SOGGA11 predicts that trigonal ordered RbGeP0.5As0.5 [P3m1, #156] has a Voigt–Reuss–Hill shear modulus of 19.08 GPa, an E_Hill of 47.24 GPa, an elastic stiffness coefficient c11 of 63.65 GPa, an elastic stiffness coefficient c12 of 20.73 GPa and an elastic stiffness coefficient c13 of 11.70 GPa. r2SCAN+rVV10 predicts that rhombohedral GeBi2Te4 [R-3m, #166] (biaxially strained by +2% in the (10-10) plane) has an average electron effective mass of 0.13 m0.